DFT results

BaSr2Sn3O9 (P4/mmm) (under biaxial strain of +3% in the (001) plane, other dimensions fixed) was studied in PBEsol, where its strain energy equals 25.29 meV/atom and its mean in-plane stress (negative in compression) equals 9.491 GPa.
Within PBEsol, Zn2InAl3O8 (R-3m) ([1-100], [0001] shear strain component = +2.4%) is found to have a strain energy of 1.463 meV/atom and a shear stress of 1.889 GPa.
Within PBEsol, ScBa2NbO6 (P4/mmm) ((001) plane strained biaxially by +1.5%) is found to have a strain energy of 6.188 meV/atom and a mean in-plane stress (negative in compression) of 4.867 GPa.
K3CO3F (R-3c) (-2% biaxial strain in the (10-10) plane) was studied in MACE-MPA-0 (machine-learned potential), where its strain energy equals 1.995 meV/atom and its mean in-plane stress (negative in compression) equals -0.972 GPa.
HfTiSe4 (P-3m1) (uniaxial [11-20] strain of +1%) was studied in r2SCAN+D3(BJ), where its strain energy equals 0.748 meV/atom and its uniaxial stress (tension positive) equals 1.141 GPa.
Within r2SCAN, Ag5In4Sn (Cm) ((010) plane strained biaxially by +1%) (remark: doubtful) is found to have a strain energy of 0.976 meV/atom.
γ-TaNO (uniaxial [001] strain of +0.8%) was studied in MACE-MPA-0 (machine-learned potential), where its strain energy equals 0.701 meV/atom and its uniaxial stress (tension positive) equals 2.028 GPa.
Within PET-OMAD-S (machine-learned potential), TiSiC2 (P63mc) (+2% biaxial strain in the (0001) plane) is found to have a strain energy of 8.686 meV/atom and a mean in-plane stress (negative in compression) of 5.626 GPa.
SnSi5C6 (R3) (uniaxial [1-100] strain of -2.25%) was studied in GFN1-xTB (tight binding), where its strain energy equals 6.045 meV/atom and its uniaxial stress (tension positive) equals -7.503 GPa.
ScAlN2 (P4/mmm) ((001) plane strained biaxially by -1%) was studied in PBE, where its strain energy equals 2.875 meV/atom and its mean in-plane stress (negative in compression) equals -4.473 GPa.
Within SevenNet-0 (machine-learned potential), Co5Pd (R32) (uniaxial [1-100] strain of -2%) is found to have a strain energy of 1.813 meV/atom and a uniaxial stress (tension positive) of -2.572 GPa.
Within PBE+D3(BJ), TiSn2S5Se (P3m1) (+2.25% uniaxial strain along [0001], other dimensions held) is found to have a strain energy of 0.597 meV/atom and a uniaxial stress (tension positive) of 0.697 GPa.